Computed values

1. CuCs₂O₂ (Ibam): r2SCAN (remark: the magnetic order is undecided) largest site-resolved magnetic moment 0.58 Bohr magnetons, magnetic polarization J 0.10 T, E(lowest non-FM order) − E(FM) 0.0 meV per magnetic atom
2. CrTlBr₃ (C2/c): r2SCAN+rVV10 largest site-resolved magnetic moment 3.48 Bohr magnetons, magnetic polarization J 0.00 T, E(lowest non-FM order) − E(FM) -33 meV per magnetic atom